{"formula": "cubic perovskite yttrium monoaluminate", "xc": "GGA-PBEsol", "remark": "without LO-TO splitting", "maximum zone-center phonon frequency (no LO-TO splitting) [cm^-1]": 804}
{"formula": "trigonal MgCdHgTe3", "sg": "#156", "xc": "DFT-LDA", "remark": "without LO-TO splitting", "maximum zone-center phonon frequency (no LO-TO splitting) [cm^-1]": 266}